First-principles data

An In atom (bonded to 6 O; 2.96 Å from the defect) at interstitial H (charge -1; as H on metal; nearest metals In at 1.8 Å, In at 1.9 Å, In at 3.0 Å, In at 3.5 Å and Zn at 3.6 Å) in In-Zn-O in the amorphous phase (In:Zn at. ratio 5:1) was studied in r2SCAN (remark: such values missed their lab check, which had only other elements; a learned potential made the glass; usually not the lowest form at this charge), where its quadrupole coupling C_Q of ¹¹⁵In equals -232 MHz and its field-gradient asymmetry η equals 0.29. An In atom (neighbours O at 2.16, 2.20, 2.21, 2.22 and 2.49 Å; H at 1.81 Å; nearest metal Ga at 3.02 Å; 1.81 Å from the defect) at an O vacancy with one H 2.1 Å away (charge -1; as H on metal; the missing O was bonded to 1 In and 2 Ga; the metals nearest to the vacant site are Ga at 1.6 Å, Ga at 1.6 Å, In at 2.3 Å, Ga at 3.5 Å and Ga at 3.8 Å) in non-crystalline In–Ga–Zn oxide with [In]:[Ga]:[Zn] = 2:3:1 was studied in HSE06 on r²SCAN geometries (remark: such values missed their lab check, which had only other elements; a learned potential made the glass; metals trap two of the electrons, and in HSE06 such forms are almost never as stable as charge +1), where its quadrupole coupling C_Q of ¹¹⁵In equals -321 MHz and its field-gradient asymmetry η equals 0.28. Within LAK on r²SCAN geometries, an In atom (bonded to 5 O and 1 H; to 6 O without the defect; 2.16 Å from the defect) at an O vacancy holding one H (charge +1; as H on metal; the missing O was bonded to 2 In and 1 Ga; nearest metals In at 1.8 Å, In at 2.2 Å, Ga at 2.8 Å, In at 3.2 Å and In at 3.6 Å) in non-crystalline In–Ga–Zn oxide with [In]:[Ga]:[Zn] = 10:1:1 (remark: such values missed their lab check, which had only other elements; a learned potential made the glass) is found to have a quadrupole coupling C_Q of ¹¹⁵In of 228 MHz. Within r²SCAN with semicore states, an In atom (bonded to 5 O at 2.08 to 2.28 Å) in In-Zn-O in the amorphous phase (In:Zn at. ratio 1:2) (pristine, quenched model 6) (remark: such values missed their lab check, which had only other elements; a learned potential made the glass) is found to have a quadrupole coupling C_Q of ¹¹⁵In of 323 MHz. An In atom (bonded to 6 O; 2.93 Å from the defect) at interstitial H (charge -1; as H on metal; nearest metals In at 1.7 Å, In at 2.7 Å, In at 2.9 Å, In at 3.3 Å and In at 3.4 Å) in In-Ga-O in the amorphous phase (In:Ga at. ratio 2:1) was studied in HSE06 on r²SCAN geometries (remark: such values missed their lab check, which had only other elements; a learned potential made the glass; usually not the lowest form at this charge; includes a lasting rearrangement of the glass), where its quadrupole coupling C_Q of ¹¹⁵In equals 133 MHz. Within LAK on r²SCAN geometries, an In atom (bonded to 5 O at 2.05 to 2.31 Å) in In-Zn-O in the amorphous phase (In:Zn at. ratio 1:1) (pristine, quenched model 5) (remark: such values missed their lab check, which had only other elements; a learned potential made the glass) is found to have a quadrupole coupling C_Q of ¹¹⁵In of 104 MHz. An In atom (bonded to 5 O; to 6 O without the defect; 2.65 Å from the defect) at interstitial H (charge +1; as a hydroxyl; nearest metals Zn at 2.3 Å, Zn at 2.5 Å, In at 2.6 Å, In at 2.8 Å and In at 2.8 Å) in non-crystalline In–Ga–Zn oxide with [In]:[Ga]:[Zn] = 3:1:1 was studied in LAK on r²SCAN geometries (remark: such values missed their lab check, which had only other elements; a learned potential made the glass; includes a lasting rearrangement of the glass; the sign means little, as η is near 1), where its quadrupole coupling C_Q of ¹¹⁵In equals 198 MHz. An In atom (bonded to 4 O and 1 H; to 5 O without the defect; 1.91 Å from the defect) at an O vacancy holding one H (charge -1; as H on metal; the missing O was bonded to 1 In and 3 Ga; nearest metals In at 1.5 Å, Ga at 1.7 Å, Ga at 2.1 Å, Ga at 2.7 Å and Ga at 3.0 Å) in In-Ga-O in the amorphous phase (In:Ga at. ratio 1:1) was studied in LAK on r²SCAN geometries (remark: such values missed their lab check, which had only other elements; a learned potential made the glass; metals trap two of the electrons, and in HSE06 such forms are almost never as stable as charge +1; includes a lasting rearrangement of the glass), where its quadrupole coupling C_Q of ¹¹⁵In equals 268 MHz. An In atom (bonded to 6 O; 3.48 Å from the defect) at interstitial H (charge +1; as a hydroxyl; nearest metals Zn at 2.5 Å, In at 2.5 Å, In at 2.8 Å, In at 2.9 Å and Ga at 2.9 Å) in amorphous In-Ga-Zn oxide (In:Ga:Zn = 3:1:2) was studied in HSE06 on r²SCAN geometries (remark: such values missed their lab check, which had only other elements; a learned potential made the glass), where its quadrupole coupling C_Q of ¹¹⁵In equals 103 MHz. An In atom (bonded to 5 O; to 6 O without the defect; 2.56 Å from the defect) at an O vacancy (charge +2; the missing O was bonded to 1 In and 3 Zn; nearest metals Zn at 2.0 Å, Zn at 2.2 Å, Zn at 2.5 Å, In at 2.6 Å and In at 3.3 Å) in In-Zn-O in the amorphous phase (In:Zn at. ratio 1:5) was studied in LAK on r²SCAN geometries (remark: such values missed their lab check, which had only other elements; a learned potential made the glass; the sign means little, as η is near 1), where its quadrupole coupling C_Q of ¹¹⁵In equals -149 MHz. Within HSE06 on r²SCAN geometries, an In atom (bonded to 5 O and 1 H; to 6 O without the defect; 2.15 Å from the defect) at an O vacancy holding one H (charge +1; as H on metal; the missing O was bonded to 3 In; nearest metals In at 2.0 Å, In at 2.3 Å, In at 2.4 Å, In at 3.1 Å and In at 3.2 Å) in In-Zn-O in the amorphous phase (In:Zn at. ratio 2:1) (remark: such values missed their lab check, which had only other elements; a learned potential made the glass; the structure isn't a minimum in HSE06) is found to have a quadrupole coupling C_Q of ¹¹⁵In of -169 MHz. Within r2SCAN, an In atom (with a share of the trapped electrons; neighbours O at 2.07, 2.15 and 2.27 Å; nearest metal In at 2.75 Å; 3.99 Å from the defect) at interstitial H (charge -1; as a hydroxyl; nearest metals In at 2.6 Å, In at 2.7 Å, In at 2.7 Å, In at 2.9 Å and In at 2.9 Å) in amorphous In2O3 (remark: such values missed their lab check, which had only other elements; a learned potential made the glass; metals trap two of the electrons, and in HSE06 such forms are almost never as stable as charge +1; includes a lasting rearrangement of the glass) is found to have a quadrupole coupling C_Q of ¹¹⁵In of 332 MHz and a field-gradient asymmetry η of 0.45. Within r2SCAN, an In atom (bonded to 6 O; 3.71 Å from the defect) at interstitial H (charge -1; as H on metal; nearest metals Ga at 1.6 Å, Ga at 2.9 Å, In at 3.0 Å, Zn at 3.5 Å and Ga at 3.5 Å) in amorphous In-Ga-Zn oxide (In:Ga:Zn = 3:2:1) (remark: such values missed their lab check, which had only other elements; a learned potential made the glass; usually not the lowest form at this charge) is found to have a quadrupole coupling C_Q of ¹¹⁵In of 189 MHz and a field-gradient asymmetry η of 0.13. Within r2SCAN, an In atom (bonded to 6 O; 3.02 Å from the defect) at interstitial H (charge +1; as a hydroxyl; nearest metals Ga at 2.4 Å, In at 2.6 Å, In at 2.7 Å, In at 3.0 Å and Ga at 3.1 Å) in amorphous In-Ga oxide (In:Ga = 1:2) (remark: such values missed their lab check, which had only other elements; a learned potential made the glass) is found to have a quadrupole coupling C_Q of ¹¹⁵In of 283 MHz and a field-gradient asymmetry η of 0.82. An In atom (bonded to 5 O; to 6 O without the defect; 2.61 Å from the defect) at an O vacancy (charge +2; the missing O was bonded to 2 In, 1 Ga and 1 Zn; nearest metals Ga at 1.6 Å, Zn at 2.1 Å, In at 2.6 Å, In at 2.8 Å and Zn at 3.4 Å) in non-crystalline In–Ga–Zn oxide with [In]:[Ga]:[Zn] = 2:1:2 was studied in r2SCAN (remark: such values missed their lab check, which had only other elements; a learned potential made the glass), where its quadrupole coupling C_Q of ¹¹⁵In equals -220 MHz and its field-gradient asymmetry η equals 0.78. Within HSE06 on r²SCAN geometries, an In atom (neighbours O at 2.03, 2.12, 2.12, 2.25 and 2.31 Å; nearest metal Ga at 2.99 Å; 2.46 Å from the defect) at an O vacancy (charge +2; the missing O was bonded to 3 In and 1 Ga; nearest metals In at 2.4 Å, In at 2.5 Å, In at 2.5 Å, Ga at 2.5 Å and Ga at 3.2 Å) in amorphous In-Ga-Zn oxide (In:Ga:Zn = 1:4:1) (remark: such values missed their lab check, which had only other elements; a learned potential made the glass; includes a lasting rearrangement of the glass) is found to have a quadrupole coupling C_Q of ¹¹⁵In of 289 MHz and a field-gradient asymmetry η of 0.37. Within LAK on r²SCAN geometries, an In atom (bonded to 6 O; 3.90 Å from the defect) at an O vacancy (charge +2; the missing O was bonded to 1 In and 4 Zn; nearest metals Zn at 2.0 Å, Zn at 2.1 Å, Zn at 2.3 Å, In at 2.4 Å and Zn at 3.0 Å) in In-Zn-O in the amorphous phase (In:Zn at. ratio 1:3) (remark: such values missed their lab check, which had only other elements; a learned potential made the glass; includes a lasting rearrangement of the glass) is found to have a quadrupole coupling C_Q of ¹¹⁵In of -135 MHz. Within LAK on r²SCAN geometries, an In atom (bonded to 6 O at 2.05 to 2.49 Å) in In-Ga-O in the amorphous phase (In:Ga at. ratio 3:1) (pristine, quenched model 7) (remark: such values missed their lab check, which had only other elements; a learned potential made the glass) is found to have a quadrupole coupling C_Q of ¹¹⁵In of -205 MHz. An In atom (bonded to 5 O; 3.42 Å from the defect) at an O vacancy with one H 2.7 Å away (charge -1; as H on metal; the missing O was bonded to 2 In and 2 Zn; the metals nearest to the vacant site are In at 1.7 Å, Zn at 1.9 Å, In at 2.0 Å, Zn at 2.7 Å and Ga at 3.6 Å) in amorphous In-Ga-Zn oxide (In:Ga:Zn = 5:1:6) was studied in HSE06 on r²SCAN geometries (remark: such values missed their lab check, which had only other elements; a learned potential made the glass; it may ionize in a larger cell; metals trap two of the electrons, and in HSE06 such forms are almost never as stable as charge +1), where its quadrupole coupling C_Q of ¹¹⁵In equals 202 MHz. An In atom (bonded to 6 O; 2.60 Å from the defect) at an O vacancy holding two H (charge +2; as one H on metal and a hydroxyl; the missing O was bonded to 2 In and 2 Zn; nearest metals In at 1.9 Å, Zn at 2.1 Å, Zn at 2.2 Å, In at 2.6 Å and Zn at 3.7 Å) in non-crystalline In–Ga–Zn oxide with [In]:[Ga]:[Zn] = 5:1:3 was studied in r2SCAN (remark: such values missed their lab check, which had only other elements; a learned potential made the glass; the sign means little, as η is near 1), where its quadrupole coupling C_Q of ¹¹⁵In equals 113 MHz and its field-gradient asymmetry η equals 0.99. Within r2SCAN, an In atom (bonded to 4 O; to 5 O without the defect; 2.87 Å from the defect) at an O vacancy (charge 0; the missing O was bonded to 1 In, 1 Ga and 1 Zn; nearest metals Ga at 1.7 Å, Zn at 1.7 Å, In at 2.9 Å, Ga at 3.1 Å and Ga at 3.2 Å) in non-crystalline In–Ga–Zn oxide with [In]:[Ga]:[Zn] = 1:2:1 (remark: such values missed their lab check, which had only other elements; a learned potential made the glass; includes a lasting rearrangement of the glass; the sign means little, as η is near 1) is found to have a quadrupole coupling C_Q of ¹¹⁵In of 177 MHz and a field-gradient asymmetry η of 0.97. Within LAK on r²SCAN geometries, an In atom (bonded to 6 O at 2.16 to 2.43 Å) in amorphous In-Ga-Zn oxide (In:Ga:Zn = 2:1:3) (defect-free, quenched sample 4) (remark: such values missed their lab check, which had only other elements; a learned potential made the glass) is found to have a quadrupole coupling C_Q of ¹¹⁵In of 211 MHz. An In atom (bonded to 6 O; 3.78 Å from the defect) at an O vacancy holding one H (charge +1; as H on metal; the missing O was bonded to 2 Ga and 2 Zn; nearest metals Zn at 1.7 Å, Ga at 1.9 Å, Ga at 2.3 Å, Zn at 2.4 Å and Ga at 3.4 Å) in amorphous In-Ga-Zn oxide (In:Ga:Zn = 1:3:2) was studied in r2SCAN (remark: such values missed their lab check, which had only other elements; a learned potential made the glass), where its quadrupole coupling C_Q of ¹¹⁵In equals -230 MHz and its field-gradient asymmetry η equals 0.53. An In atom (with a share of the trapped electrons; neighbours O at 2.08, 2.10, 2.12 and 2.22 Å; nearest metal In at 2.99 Å; 1.99 Å from the defect) at an O vacancy with one H 2.5 Å away (charge -1; as H on metal; the missing O was bonded to 4 In; the metals nearest to the vacant site are In at 1.9 Å, In at 2.0 Å, In at 2.0 Å, In at 2.4 Å and In at 3.7 Å) in amorphous In-Ga-Zn oxide (In:Ga:Zn = 4:1:1) was studied in HSE06 on r²SCAN geometries (remark: such values missed their lab check, which had only other elements; a learned potential made the glass; the structure isn't a minimum in HSE06; it may ionize in a larger cell; metals trap two of the electrons, and in HSE06 such forms are almost never as stable as charge +1; includes a lasting rearrangement of the glass), where its quadrupole coupling C_Q of ¹¹⁵In equals 177 MHz and its field-gradient asymmetry η equals 0.79. Within r2SCAN, an In atom (bonded to 5 O; 3.88 Å from the defect) at an O vacancy holding two H (charge +2; as one H on metal and a hydroxyl; the missing O was bonded to 1 Ga and 2 Zn; nearest metals Ga at 1.9 Å, Zn at 2.0 Å, Zn at 2.5 Å, Ga at 3.3 Å and Zn at 3.4 Å) in amorphous In-Ga-Zn oxide (In:Ga:Zn = 1:1:2) (remark: such values missed their lab check, which had only other elements; a learned potential made the glass) is found to have a quadrupole coupling C_Q of ¹¹⁵In of 139 MHz and a field-gradient asymmetry η of 0.66. An In atom (bonded to 6 O; 3.28 Å from the defect) at an O vacancy holding one H (charge -1; as H on metal; the missing O was bonded to 1 In, 1 Ga and 1 Zn; nearest metals Ga at 1.5 Å, In at 1.9 Å, Zn at 2.4 Å, Ga at 3.4 Å and Ga at 3.6 Å) in non-crystalline In–Ga–Zn oxide with [In]:[Ga]:[Zn] = 2:1:1 was studied in HSE06 on r²SCAN geometries (remark: such values missed their lab check, which had only other elements; a learned potential made the glass; it may ionize in a larger cell; metals trap two of the electrons, and in HSE06 such forms are almost never as stable as charge +1), where its quadrupole coupling C_Q of ¹¹⁵In equals 226 MHz. Within LAK on r²SCAN geometries, an In atom (with a share of the trapped electrons; neighbours O at 2.13, 2.14, 2.14, 2.19 and 2.38 Å; nearest metal Zn at 2.88 Å; 2.39 Å from the defect) at an O vacancy holding one H (charge -1; as H on metal; the missing O was bonded to 2 In, 1 Ga and 1 Zn; nearest metals In at 1.7 Å, Ga at 2.0 Å, In at 2.4 Å, Zn at 2.7 Å and Zn at 3.4 Å) in amorphous InGaZnO4 of low density (4.75 g/cm³) (remark: such values missed their lab check, which had only other elements; a learned potential made the glass; it may ionize in a larger cell; metals trap two of the electrons, and in HSE06 such forms are almost never as stable as charge +1) is found to have a quadrupole coupling C_Q of ¹¹⁵In of 168 MHz and a field-gradient asymmetry η of 0.08. An In atom (bonded to 6 O; 2.59 Å from the defect) at interstitial H (charge +1; as a hydroxyl; nearest metals Ga at 2.5 Å, In at 2.6 Å, Ga at 2.6 Å, Ga at 2.7 Å and In at 2.8 Å) in In-Ga-O in the amorphous phase (In:Ga at. ratio 1:5) was studied in HSE06 on r²SCAN geometries (remark: such values missed their lab check, which had only other elements; a learned potential made the glass), where its quadrupole coupling C_Q of ¹¹⁵In equals -291 MHz.